At the PBEsol level, SnHfCaSrO6 (F-43m) shows a volume of 13.4 Å³ per atom.